According to r²SCAN+rVV10, C₁₆H₁₃NO₅S₂Se (space group P2₁) has an energy above the hull (EAH) of 249 meV/atom, a crystal binding energy relative to isolated atoms of 5.00 eV per atom and a density of 1.90 g/cm³.